Simulation summary

Calculations on fcc calcium metal (Fm3̄m) with DFT (LDA) (remark: doubtful: the average over energy may be far from the value at the Fermi level itself, and can even change the other way) yield a mean density of states in a window of roughly ±0.2 eV centred on E_F of 1.240 states/eV per atom.